DFT results

transition-state theory on optB88-vdW//r2SCAN+rVV10 run on amorphous Si3N4 with surface densities of 4.3 NH2 and 4.3 NH per nm², MoO2Cl2 adsorbed on a full inhibitor layer of pivalic acid (bound by tBuCOOH + NH2* → C5H9O2* + NH3; 3.4 per nm²), 1.16 nm² periodic slab, gas held at 10 Pa (remark: not checked against measurements; one patch of a glass that a learned potential made; the slab has a lower form; with estimated vibrations) finished: log₁₀ of the equilibrium fractional surface coverage of the undissociated molecule at 400 °C, reactions excluded = -10.2
transition-state theory on r2SCAN+rVV10 run on methylated amorphous SiO2 with 2.8 × 10¹⁴ Si-CH3/cm² and 1.4 × 10¹⁴ OH/cm² (SiOCH model), bis(ethylcyclopentadienyl)ruthenium adsorbed on a full inhibitor layer of butanoic acid (bound by nPrCOOH + OH* → C4H7O2* + H2O; 0.7 per nm²), 1.45 nm² periodic slab, gas held at 10 Pa (remark: not checked against measurements; one patch of a glass that a learned potential made; the slab may have a lower form; with estimated vibrations) finished: log₁₀ of the equilibrium fractional surface coverage of the undissociated molecule at 250 °C, reactions excluded = -8.5
transition-state theory on rev-vdW-DF2//r2SCAN+rVV10 run on clean TiN(100), Hf(NO3)4 adsorbed, 1.16 nm² periodic slab, gas held at 10 Pa (remark: not checked against measurements; a lower, reacted state exists; the adsorbed molecule has a nearly broken bond) finished: log₁₀ of the equilibrium fractional surface coverage of the undissociated molecule at 250 °C, reactions excluded = 0.0
transition-state theory on r2SCAN+rVV10 run on amorphous Al2O3 with 7.2 OH/nm², (2,4-dimethylpentadienyl)(ethylcyclopentadienyl)ruthenium adsorbed, 1.11 nm² periodic slab, gas held at 10 Pa (remark: not checked against measurements; one patch of a glass that a learned potential made; the slab has a lower form) finished: log₁₀ of the equilibrium fractional surface coverage of the undissociated molecule at 250 °C, reactions excluded = -3.3